First-principles data

We ran DFT-PBEsol on Rh4Ni3PtGe4 (P-43m) (at 9 GPa) and found that its atomic volume is 14.0 Å³/atom.
We ran PET-OMAD-S (machine-learned potential) on In8AlGaAs10 (Cm) (uniaxially strained by -2% along [010]) and found that its strain energy per atom is 2.431 meV atom⁻¹ and its uniaxial stress σ (positive in tension) is -1.465 GPa.
We ran DFT (LDA) on RbKS5 (Cm) (cell parameters taken from RbKSe5) and found that its directional harmonic mean hole mass ⟨1/mh*⟩⁻¹ is 0.889 m_0.
We ran DFT (r2SCAN) on Cs2Ca2PAs (I-4m2) and found that its configurational energy (P4mm ordering taken as zero) is -0.524 meV atom⁻¹.